Computed values

m-HfO2, substitutional mercury impurity at the hafnium site, M_tot = 1 μ_B at q = -3, M_tot = 0 μ_B at q = -4, metastable state at q = -4 by HISS (remark: one charge is never the lowest (negative U); one vibration describes it poorly; the host also self-traps holes; such barriers missed their lab check, and real ones can be far lower) -> Marcus capture barrier (hole capture at charge -4) 2.01 eV